Simulation summary

rev-vdW-DF2 predicts that the (110) facet of Cs<sub>2</sub>PdPt<sub>2</sub>Se<sub>4</sub> (Fmmm) (film 8.6 angstroms in thickness) has a work function of 4.3 eV.
MACE-MPA-0 (machine-learned potential) gives Cd<sub>2</sub>Zn<sub>4</sub>Se<sub>3</sub>Te<sub>3</sub> (P3m1) a bulk modulus of 45 GPa.
DFT-LDA predicts that the (10-10) facet of Sc<sub>2</sub>AlN<sub>3</sub> (P-3m1) (film 5.4 angstroms in thickness) has a theoretical smallest direct gap of 1.735 eV.
Buckingham (force field) predicts that the (110) facet of rutile (TiO<sub>2</sub>) (film 13.1 angstroms in thickness) has a surface energy of 1.8 J/m². In experiments on TiO2 (rutile, P42/mnm), the mean surface energy is 2.2 J/m² (surface enthalpy).
PET-OMat-S (machine-learned potential) predicts that SnGe4Si (Imm2) has a formation energy of 0.1 eV per atom.
r²SCAN+SOC gives the (010) facet of ordered W<sub>0.75</sub>Mo<sub>0.25</sub> (Cmmm) (film 4.5 angstroms in thickness) a density of states within about 0.2 eV of the Fermi level of 0.863 states/eV per atom.
DFT-LDA gives the (100) facet of alpha-ThSi2-type LaSi<sub>2</sub> (film 6.5 angstroms in thickness) (remark: doubtful: it includes the strain energy of another functional's geometry) a surface energy of 1.2 J/m².
GGA-PBE gives Co<sub>2</sub>Ni<sub>3</sub>Si<sub>10</sub> (C2/m) a lattice constant a of 6.600 Å, a lattice constant b of 3.810 Å and a lattice constant c of 15.74 Å.
MACE-MPA-0 (machine-learned potential) predicts that a neutral Zr vacancy in HfZr2SnS8 (C2/m) (24-atom cell, from the pure elements) has a formation energy of 6.3 eV.
DFT-LDA predicts that PdNiGeSi (Pmn2<sub>1</sub>) has a volume of 14 Å³ per atom.
GGA-PBEsol gives Si substituting for Sb in InBNSb (P3m1) ((0001) biaxial strain ε<sub>∥</sub> = -1.2% (ordered-cell indexing), 1 of 9 sublattice sites) a density of states within about 0.4 eV of the Fermi level of 0.137 states/eV per atom.
RPBE gives a neutral P self-interstitial in Ga<sub>6</sub>PAs<sub>2</sub>Sb<sub>3</sub> (Pm) (24-atom supercell) (remark: doubtful) a net spin moment of the cell of 0.133 μB and a largest spin moment on one atom of 0.059 μB.